DFT results

According to DFT-PBEsol, the (116) surface of MgPdAs (I4/mmm) has a γ_surf of 0.94 J m-2.
According to DFT-r2SCAN, the (10-11) surface of SrAu4Zn (P-6m2) has a γ_surf of 0.81 J m-2.
According to r2SCAN+rVV10, a (100) slab of MgHgSn2As4 (I-4) has a γ_surf of 0.69 J m-2.
At the DFT-r2SCAN level, a (043) slab of NaTa3N5 (Cmcm) shows a γ_surf of 1.17 J m-2.
According to DFT-r2SCAN, a (10-14) slab of HfTiN2 (R-3m) has a γ_surf of 1.56 J m-2.
According to DFT-r2SCAN, a (010) slab of Fe14GaAl (Cmmm) has a γ_surf of 2.35 J m-2.
At the DFT-r2SCAN level, a (131) slab of Cu3NiO6 (Cmmm) shows a γ_surf of 1.13 J m-2.
According to DFT-r2SCAN, a (001) slab of CaPb5 (P4/mmm) has a γ_surf of 0.32 J m-2.
According to DFT-r2SCAN, a (1-10) slab of Mg4Zr15O34 (P-1) has a γ_surf of 1.17 J m-2.
At the DFT-PBEsol level, a (001) slab of Al3Si2 (Pmma) shows a γ_surf of 1.05 J m-2.
At the DFT-r2SCAN level, a (103) slab of CdGaAlSiAs4 (P-421m) shows a γ_surf of 0.79 J m-2.
According to r2SCAN+rVV10, a (110) slab of Cd7SiAs6 (P213) has a γ_surf of 0.55 J m-2.
At the DFT-r2SCAN level, a (0001) slab of PZO (R-3) shows a γ_surf of 0.05 J m-2.
At the DFT-r2SCAN level, a (111) slab of Ru2SiS4 (Fd-3m) shows a γ_surf of 0.77 J m-2.
According to DFT-r2SCAN, a (211) slab of LiCd3 (Pm-3m) has a γ_surf of 0.62 J m-2.
At the DFT-r2SCAN level, a (100) slab of BaYAlTiO6 (Cm) shows a γ_surf of 1.26 J m-2.
At the DFT-r2SCAN level, a (211) slab of Sc8O7N (Fm-3m) shows a γ_surf of 1.41 J m-2.
At the DFT-r2SCAN level, the (102) surface of HfSnO4 (P21212) shows a γ_surf of 1.66 J m-2.
At the DFT-r2SCAN level, a (101) slab of NaZn9Ga2 (I41/amd) shows a γ_surf of 0.80 J m-2.
At the r2SCAN+rVV10 level, a (001) slab of LaSc2Te4 (Cmcm) shows a γ_surf of 0.62 J m-2.
At the r2SCAN+rVV10 level, the (001) surface of CdZnIn4Sn2As8 (P-4) shows a γ_surf of 0.80 J m-2.
At the DFT-PBEsol level, a (021) slab of VW (Cmmm) shows a γ_surf of 3.54 J m-2.
At the r2SCAN+rVV10 level, a (10-11) slab of TlHg3Cd3SnSb3Se12 (R3) (remark: may be polar) shows a γ_surf of 0.52 J m-2.
According to DFT-PBEsol, a (10-10) slab of Y3Al5Si (P-62m) has a γ_surf of 1.28 J m-2.